We ran DD-PBE0 on O interstitial in low-density amorphous InGaZnO4 (4.75 g/cm³) (at a site where it rests at charge 0 as a peroxide ion, with O bonded to Ga at 1.94 Å, Zn at 2.21 Å, and O bonded to Ga at 2.05 Å, In at 2.21 Å) (remark: a learned potential made the glass; not checked against measurements, and a related check on crystals missed; a single hole may be bound too weakly; one site in one model; includes a lasting rearrangement of the glass) and found that its U_eff is -0.06 eV.